First-principles data

1. La5Si2 (C2/c): r²SCAN La–Si nearest-neighbor distance 3.07 angstrom
2. Ca2Pt4CuAl3 (P-4m2): r²SCAN elastic constant C$_{11}$ 154 GPa, elastic constant C$_{12}$ 91.6 GPa, elastic constant C$_{13}$ 106 GPa, elastic constant C$_{33}$ 169 GPa, elastic constant C$_{44}$ 40.9 GPa, elastic constant C$_{66}$ 51.4 GPa
3. La$_{2}$IrGa$_{3}$ (Cm, No. 8): r²SCAN E$_{f}$ -0.77 eV per atom
4. Ag$_{5}$BiO$_{4}$ (P2$_{1}$/c, No. 14): r²SCAN elastic constant C$_{44}$ 14.5 GPa, elastic constant C$_{55}$ 14.0 GPa, elastic constant C$_{66}$ 19.2 GPa, elastic constant C$_{15}$ -1.8 GPa, elastic constant C$_{25}$ 4.0 GPa, elastic constant C$_{35}$ 4.6 GPa
5. LaNiPdZn (R3m): r²SCAN Ni–Zn nearest-neighbor distance 2.50 angstrom, Pd–Zn nearest-neighbor distance 2.57 angstrom, La–Ni nearest-neighbor distance 2.92 angstrom
6. Sc$_{2}$ZrO (Cmmm, No. 65): r²SCAN mean Bader charge on scandium atoms 0.94 e, mean Bader charge on zirconium atoms -0.39 e, mean Bader charge on oxygen atoms -1.48 e
7. GaUBr6 (C2/m): r2SCAN+rVV10 E$_{f}$ -1.20 eV per atom
8. Rh$_{2}$CuSn$_{2}$ (Pmma, No. 51): r²SCAN real relative permittivity (n² − k²) at 633 nm 1.2, ε$_{2}$ at 633 nm 11
9. Na$_{3}$NpZr$_{2}$N$_{6}$ (C2/m, No. 12): r2SCAN shifted to the HSE06 gap refractive index extrapolated to infinite wavelength 2.66, high-frequency dielectric constant ε$_{∞}$ 7.07, n(589 nm) 3.07, long-wavelength Δn 0.595, Δn(589 nm) 0.728, E$_{onset}$ (direct absorption, α = 1/μm) 2.06 eV
10. Al8Ge (I4/mmm): r²SCAN E$_{f}$ 0.07 eV per atom
11. HgCrIO6 (P312): r²SCAN cell volume per atom 12.6 Å3/atom
12. YCoSn$_{3}$ (Cmmm, No. 65): r²SCAN Bader volume averaged over Y sites 17.6 Å3, Bader volume averaged over Co sites 16.7 Å3, Bader volume averaged over Sn sites 27.0 Å3